{"formula": "L12 LiAl₃", "xc": "PBE", "elastic shear modulus [GPa]": 43, "Young's modulus [GPa]": 106}
{"formula": "NiRh₂Sn₂", "sg": "P6̄m2, hexagonal", "xc": "r2SCAN", "elastic shear modulus [GPa]": 64, "Young's modulus [GPa]": 170}